Simulation summary

With HISS, we obtain for neutral antisite U on the Ba sublattice in double perovskite Ba2UZnO6 (supercell of 40 atoms) a calculated gap between filled and empty levels of 3.264 eV, a net spin moment of the cell of 4 μB and a largest spin moment on one atom of 0.925 μB.